compound & space group & case & theory & result \\
\hline
K₄WO₅ & No. 79 & - & HSE & electron effective mass 0.71 m_0 \\
C10H12N2 & Cc & at 0.5 GPa & rVV10 & computed E_gap 2.57 eV \\
FeSbSe & No. 14 & biaxially strained by -2.4% in the (001) plane & r²SCAN & average volume per atom 17.3 Å3/atom \\
Ge₂MgS₂Te & No. 164 & - & GGA-PBEsol & formation enthalpy -0.53 eV/atom \\